{"formula": "K₂N₆Re₂Th", "sg": "C2/m, No. 12", "xc": "DFT-r2SCAN", "m*_DOS (electrons) [mₑ]": 2.2, "effective density of states in the conduction band at 300 K [cm^-3]": 8.1e+19, "energy separation to the next conduction band [eV]": 0.92, "effective mass of holes [mₑ]": 1.9, "density of states effective mass of holes [mₑ]": 3.6, "effective density of states in the valence band at 300 K [cm^-3]": 1.7e+20}
{"formula": "LaP₂Sb", "sg": "Cm, No. 8", "xc": "DFT-r2SCAN", "absorptive part of the interband relative permittivity at 3 eV": 17, "absorptive part of the interband relative permittivity at 5 eV": 11}
{"formula": "FeNi4Pt4", "sg": "I4/mmm", "xc": "DFT-r2SCAN", "modulus of the Fe atomic spin moment with SO coupling [μB]": 3.35, "modulus of the Ni atomic spin moment with SO coupling [μB]": 0.91, "modulus of the Pt atomic spin moment with SO coupling [μB]": 0.36, "total spin magnetization with SOC [μB per formula unit]": 8.00}
{"formula": "CH₃CeO₇S", "sg": "P4₃, No. 78", "xc": "r²SCAN+U", "H–O nearest-neighbor distance [Å]": 0.97, "H–C nearest-neighbor distance [Å]": 1.10, "C–O nearest-neighbor distance [Å]": 1.26, "S–O nearest-neighbor distance [Å]": 1.47, "Ce–O nearest-neighbor distance [Å]": 2.39}
{"formula": "DyNi₂P₂", "sg": "I4/mmm, No. 139", "xc": "DFT-r2SCAN", "DOS at E_F [per eV per atom]": 0.30}
{"formula": "OOsPPa", "sg": "P4/nmm, No. 129", "xc": "DFT-HSE06", "calculated minimum direct band gap [eV]": 0.58, "calculated electronic band gap E_g with SOC included [eV]": 0.35, "calculated spin-orbit-corrected direct band-gap energy [eV]": 0.38}
{"formula": "NbFeIrGa", "sg": "F-43m", "xc": "DFT-r2SCAN", "optical absorption per unit volume of a small spherical particle in water between 400 and 700 nm [μm²/μm³]": 8.2, "optical absorption per unit volume of a small spherical particle in water between 700 and 1350 nm [μm²/μm³]": 3.9}
{"formula": "Sr2Ni5Si4", "sg": "C2/m", "xc": "DFT-r2SCAN", "absorptive part of the interband relative permittivity at 3 eV": 6.7, "absorptive part of the interband relative permittivity at 5 eV": 6.3}
{"formula": "Hf2CoRh", "sg": "P4/mmm", "xc": "DFT-r2SCAN", "cell volume per atom [Å3/atom]": 16.7}
{"formula": "FePd6Au5", "sg": "Cmmm", "xc": "DFT-r2SCAN", "enthalpy of formation [eV atom⁻¹]": -0.12}
{"formula": "CrMn₃O₂₄P₆", "sg": "R3, No. 146", "xc": "r²SCAN+U", "V_zz(Cr) [×10²¹ V/m²]": -0.30, "electric field gradient asymmetry η at the chromium nucleus": 0.00, "Cr quadrupolar coupling constant C_Q (absolute value) [MHz]": 1.07, "highest pure quadrupole resonance frequency of chromium [MHz]": 0.537}
{"formula": "AsBaBiCa₂", "sg": "P4mm, No. 99", "xc": "r²SCAN+rVV10", "enthalpy of formation [eV atom⁻¹]": -1.17}
{"formula": "GaS₆Y₃", "sg": "Cmc2₁, No. 36", "xc": "DFT-r2SCAN", "average atomic basin volume of yttrium from Bader analysis [Å³]": 14.7, "average atomic basin volume of gallium from Bader analysis [Å³]": 12.8, "average atomic basin volume of sulfur from Bader analysis [Å³]": 28.7}
{"formula": "Br₆CeLi₂", "sg": "P-31c, No. 163", "xc": "r²SCAN+rVV10", "Li–Br nearest-neighbor distance [Å]": 2.74, "Ce–Br nearest-neighbor distance [Å]": 2.78}
{"formula": "O₂₁Si₆Sr₇Zr", "sg": "R-3, No. 148", "xc": "r²SCAN with spin–orbit coupling", "r2SCAN band gap with spin-orbit coupling [eV]": 5.17}
{"formula": "HfScSi₂", "sg": "Amm2, No. 38", "xc": "DFT-r2SCAN", "Bader partial charge averaged over Sc sites [e]": 1.46, "Bader partial charge averaged over Hf sites [e]": 1.33, "Bader partial charge averaged over Si sites [e]": -1.40}
{"formula": "Ba3Mg2Cu2Sb4", "sg": "P-3m1", "xc": "r²SCAN+rVV10", "ab-plane hole mass [mₑ]": 0.19, "hole effective mass along the c axis [mₑ]": 3.3}
{"formula": "Ag3Au2Zn3", "sg": "Pmmm", "xc": "DFT-r2SCAN", "absorptive part of the interband relative permittivity at 0.5 eV": 72, "absorptive part of the interband relative permittivity at 0.75 eV": 30, "absorptive part of the interband relative permittivity at 1 eV": 15, "absorptive part of the interband relative permittivity at 1.25 eV": 8.1, "absorptive part of the interband relative permittivity at 1.5 eV": 5.4, "absorptive part of the interband relative permittivity at 2 eV": 7.3}
{"formula": "ordered SrSe₀.₂₅S₀.₇₅", "sg": "Pm-3m, No. 221", "xc": "r²SCAN+rVV10", "ratio of bulk to shear moduli (K/G)": 1.51, "v_l [km s⁻¹]": 5.03, "speed of sound (transverse waves) [km s⁻¹]": 2.98, "mean acoustic wave velocity [km s⁻¹]": 3.31, "Debye temperature [K]": 324, "minimum lattice thermal conductivity κ_min [W/m-K]": 0.66}
{"formula": "Al₂Cu₃PdZr₂", "sg": "P3m1, No. 156", "xc": "DFT-r2SCAN", "remark": "metallic, and in good metals electrons carry most of the heat", "electron thermal conductivity k_e at 300 K (WF law) [W/m-K]": 26, "ratio of bulk to shear moduli (K/G)": 2.04, "v_l [km s⁻¹]": 5.79, "speed of sound (transverse waves) [km s⁻¹]": 3.15, "mean acoustic wave velocity [km s⁻¹]": 3.51, "Debye temperature [K]": 417, "minimum lattice thermal conductivity κ_min [W/m-K]": 1.1}
{"formula": "Co₃GaGe₂", "sg": "P6/mmm, No. 191", "xc": "DFT-r2SCAN", "absorptive part of the interband relative permittivity at 3 eV": 10, "absorptive part of the interband relative permittivity at 5 eV": 14}
{"formula": "Ba₅Mg", "sg": "P4/mmm, No. 123", "xc": "DFT-r2SCAN", "DOS at E_F [per eV per atom]": 0.82}
{"formula": "Cr₂K₄O₇", "sg": "C2, No. 5", "xc": "r²SCAN+U", "magnetic moment per atom [Bohr magnetons per atom]": 0.15}
{"formula": "Tb3Al", "sg": "Pm-3m", "xc": "DFT-r2SCAN", "elastic shear modulus [GPa]": 35.4, "elastic modulus (E) [GPa]": 86.3, "Poisson's ratio": 0.22, "density [g/cm³]": 7.77, "bulk modulus under hydrostatic loading [GPa]": 51.3, "elastic anisotropy (universal index)": 0.18}
{"formula": "AgCa₂Ga₃Pt₄", "sg": "P-4m2, No. 115", "xc": "DFT-r2SCAN", "ρλ figure of merit along the worst transport axis [×10⁻¹⁶ Ω m²]": 18.1}
{"formula": "CoLa₃Pt", "sg": "P2₁/c, No. 14", "xc": "DFT-r2SCAN", "intraband plasma frequency [eV]": 1.89, "rms band velocity at the Fermi level [×10⁵ m/s]": 2.18, "ρλ [×10⁻¹⁶ Ω m²]": 32.4, "minimum plasma energy ħω_p [eV]": 1.75, "highest plasma frequency ω_p in any direction [eV]": 2.05, "ρ_0λ along the best axis [×10⁻¹⁶ Ω m²]": 29.5}
{"formula": "BaBi₂Zn", "sg": "I4/mmm, No. 139", "xc": "r²SCAN+rVV10", "CIE L*": 70, "a* coordinate in CIELAB color space": 0.00, "yellowness (b*)": -13, "C*_ab": 13}
{"formula": "AgAlSr₂Zn₆", "sg": "C2/m, No. 12", "xc": "DFT-r2SCAN", "V_zz(Sr) [×10²¹ V/m²]": -2.19, "electric field gradient asymmetry η at the strontium nucleus": 0.19, "Sr quadrupolar coupling constant C_Q (absolute value) [MHz]": 16.2, "highest pure quadrupole resonance frequency of strontium [MHz]": 2.68, "V_zz(Ag) [×10²¹ V/m²]": -8.89, "electric field gradient asymmetry η at the silver nucleus": 0.50}
{"formula": "Ag2HgGeSeS3", "sg": "Cm", "xc": "r²SCAN shifted to the HSE06 gap", "calculated E_onset − E_g [eV]": 0.06, "direct optical absorption onset E_onset at 10 μm⁻¹ [eV]": 2.32, "absorption coefficient at 589 nm from direct transitions [per μm]": 7.5, "η_max of an ideal 0.5 μm thick solar cell (direct transitions only) [%]": 30.0}
{"formula": "CaY2MoO6", "sg": "P1", "xc": "r²SCAN+U", "bulk elastic modulus [GPa]": 140}
{"formula": "Mo₅Ti", "sg": "Cmmm, No. 65", "xc": "DFT-r2SCAN", "elastic modulus c11 [GPa]": 365, "elastic modulus c12 [GPa]": 210, "elastic modulus c13 [GPa]": 149, "elastic modulus c22 [GPa]": 368, "elastic modulus c23 [GPa]": 151, "elastic modulus c33 [GPa]": 434}
{"formula": "ordered Ta₀.₆₈₇₅Nb₀.₃₁₂₅", "sg": "Pm, No. 6", "xc": "DFT-r2SCAN", "elastic modulus c46 [GPa]": -0.3}